| formula | space group | theory | remark | ΔE_mix vs. P4/mmm Fe₂NiZnN and P4/mmm Co₂NiZnN [meV/atom] |
|---|---|---|---|---|
| FeCoNiZnN | Pmmm, No. 47 | RPA@PBEsol | doubtful: it includes the strain energy of another functional's geometry | 5.881 |
| FeCo₃Ni₂Zn₂N₂ | Fmmm, No. 69 | r2SCAN meta-GGA | doubtful: the cell and its end members may not have kept one structure | -8.746 |